We ran hybrid DFT (HSE06) on Tl2HgSnTe4 (thallium mercury tin telluride) (I-42m) and found that its calculated band gap is 0.46 eV.
We ran Eliashberg theory (on r2SCAN's linear response, with PBEsol's spin-orbit correction) on SnSb3 (tin antimonide) (R-3m) and found that its product of λ and the phonons' mean square energy in r2SCAN, with any correction for spin-orbit coupling is 52 meV² and its logarithmic mean energy of the phonons that couple in r2SCAN, with any correction for spin-orbit coupling is 8.6 meV.
We ran Boltzmann equation in PBEsol on chalcopyrite AgAlTe2 (temperature: 300, grain: 20) and found that its mean lattice thermal conductivity at 300 K by the Boltzmann equation in PBEsol is 2.14 W/(m K), its lattice thermal conductivity in its worst direction at 300 K by the Boltzmann equation in PBEsol is 2.03 W/(m K), its ratio of the best direction's lattice thermal conductivity to the worst's at 300 K by the Boltzmann equation in PBEsol is 1.08, its mean width of the phonons, as a share of their frequency, at 300 K by the Boltzmann equation in PBEsol is 2.31 %, its share of the lattice thermal conductivity that is tunnelling between modes at 300 K by the Boltzmann equation in PBEsol is 3.79 % and its mean lattice thermal conductivity in grains of 20 nm at 300 K by the Boltzmann equation in PBEsol is 0.76 W/(m K).
When K2PdC2 (potassium palladium carbide) (P-3m1) is calculated with hybrid DFT (HSE06), the energy of formation is -0.04 eV/atom.
We ran HSE06, on the structure from r2SCAN+U on ZnMnFe4O8 (zinc manganese iron oxide) (F-43m) and found that its electronic permittivity is 5.04.
We ran r2SCAN+D4 on the (001) surface plane of TiS3 (titanium sulfide) (P2_1/m) and found that its ionization energy is 5.57 eV.
We ran DFT (r2SCAN) on MgPtAu2O4 (magnesium platinum gold oxide) (C2/m) (temperature: 300, grain: 20) and found that its lattice thermal conductivity in its best direction at 300 K by the Boltzmann equation in r2SCAN is 32.04 W/(m K), its mean lattice thermal conductivity with one isotope of each element at 300 K by the Boltzmann equation in r2SCAN is 24.15 W/(m K), its share of the heat-carrying phonons' scattering that is by four-phonon collisions at 300 K by the Boltzmann equation in r2SCAN is 15.2 %, its free path beyond which half of the heat is carried at 300 K by the Boltzmann equation in r2SCAN is 69.0 nm, its lattice thermal conductivity along a at 300 K by the Boltzmann equation in r2SCAN is 27.42 W/(m K) and its lattice thermal conductivity along b at 300 K by the Boltzmann equation in r2SCAN is 32.04 W/(m K).
When the (10-14) surface of LuZrN2 (R-3m) is calculated with DFT (r2SCAN), the work function is 1.85 eV.